Simulation summary

| Compound | Symmetry | Functional | Result |
|---|---|---|---|
| Zn₃Ga₂Al₂ | P-1 | r²SCAN | abs(CQ) for Al 3.96 MHz; highest pure quadrupole resonance frequency of aluminum 1.08 MHz |
| Ba3InN | C2/m | r²SCAN+rVV10 | mean Bader atomic volume of barium 31.8 Å^3; mean Bader atomic volume of indium 62.7 Å^3; mean Bader atomic volume of nitrogen 18.0 Å^3 |
| Sc3Pt2Au | P4/mmm | r²SCAN | n(Sc 3d) per atom summed over filled states 1.8; DOS-weighted average of E − EF over occupied Sc 3d states -2.87 eV; n(Pt 5d) per atom summed over filled states 9.0; DOS-weighted average of E − EF over occupied Pt 5d states -3.84 eV; n(Au 5d) per atom summed over filled states 9.6; DOS-weighted average of E − EF over occupied Au 5d states -5.14 eV |
| RbTiSe₃ | P-1 | r²SCAN+rVV10 | volume 29.1 Å^3/atom |